## Ag14SnGe in Amm2, neutral Ag-site vacancy (site 5 of 7), 32-atom supercell, referenced to the pure elements
PET-MAD-S 1.6 (machine-learned potential) results
formation enthalpy: 0.99 eV

## Sn2O3 in C2/m, sheet, 2 layers thick
r²SCAN+D3(BJ)-ATM results
electron effective mass: 0.50 m_0

## IrCo(001) surface in I41/amd, t_film = 3.7 Å
PBEsol+DMFT results
largest paramagnetic-state d-shell local moment at long times: 0.807 μ_B
largest instantaneous d-shell moment m_inst: 1.654 μ_B
quasiparticle mass renormalisation: 1.896

## ZrTi2SiO8(010) surface in Cmmm, t_film = 9.7 Å
N12 results
calculated VBM–CBM gap: 1.13 eV

## Y5Co2Cu in Fmmm
r2SCAN results
electronic density of states near the Fermi level (within about 0.4 eV): 0.972 states/eV per atom

## Ru5Rh3Co4 in P3m1
PBEsol+DMFT results
largest paramagnetic-state d-shell local moment at long times: 0.927 μ_B
largest instantaneous d-shell moment m_inst: 1.694 μ_B

## CdZn2O3(010) surface in Cc, t_film = 5.0 Å
HSE06 results
VBM depth below vacuum: 6.13 eV

## La2CuZnSi2 in P-6m2, (11-20) surface, 4.2 Å film
r2SCAN results
work function: 3.24 eV

## CaSnN2 in R-3m, neutral Sn-site vacancy, 28-atom supercell, referenced to the pure elements
MACE-MPA-0 (machine-learned potential) results
formation enthalpy: 4.29 eV

## PbS2(100) surface in Pnnm, t_film = 10.8 Å
r2SCAN results
γ_surf: 0.37 J/m2

## Ca2RhPt3Si4 in C222, As atom occupying a Si lattice site (site 3 of 3), 1 of 12 replaced
HSE06 results
substitution energy E_sub: 0.40 eV

## MgPdAuZn, (110) film, approximately 13 Å thick, with Ag on the outermost Au sites
PBEsol results
average nearest-neighbour interatomic distance: 2.661 angstrom
z_max − z_min of the atomic positions: 11.45 angstrom
d_NN between a substituted site and the rest of the film: 2.701 angstrom

## K3BiO4 in P-1, neutral K vacancy (site 1 of 3), 32-atom cell, from the pure elements
PBEsol results
formation enthalpy: 3.85 eV

## WMoS2Te2 in Pm
TM results
harmonic average of the effective mass of holes over crystal directions: 1.177 m_0

## CaScSe2(10-10) surface in R-3m, t_film = 5.7 Å
SOGGA results
work function: 3.31 eV

## Li2SO4 in Cmcm, neutral S-site vacancy, cell size N_atoms = 42
HSE06 results
calculated largest spacing between adjacent energy levels near the Fermi level: 5.523 eV
calculated energy separation between the highest filled and lowest empty states: 5.523 eV

## Ag2WSe4 in I-42m
rVV10 results
incompressibility: 25 GPa

## MgCdTe2 in Fdd2
r2SCAN results
harmonic average of the effective mass of holes over crystal directions: 0.347 m_0

## Pd8Al2Sb(110) surface in C2/m, t_film = 11.6 Å
HSE06 results
remark: doubtful: it includes the strain energy of another functional's geometry
γ_surf: 1.41 J/m2

## Ti2Ta2NbRu5 in P4/mmm
r²SCAN+SOC results
electronic density of states near the Fermi level (within about 0.2 eV): 0.479 states/eV per atom

## SrSiO3 in Pna21, Sb substituting for Si, 1 in 8
PBEsol results
substitution energy E_sub: 6.40 eV

## Sr2Rh5Sb4 in Fmmm, Bi atom occupying a Sb lattice site, 1 of 12 replaced
LDA results
electronic density of states near the Fermi level (within about 0.4 eV): 0.573 states/eV per atom

## Hf6PdAs2 in P31m
PBEsol results
electronic density of states near the Fermi level (within about 0.4 eV): 0.613 states/eV per atom

## GaAl3P2Sb2 in Cm, Sn atom occupying a Sb lattice site (site 2 of 2), 1 of 12 replaced
HSE06 results
remark: doubtful: it includes the strain energy of another functional's geometry
substitution energy E_sub: 1.41 eV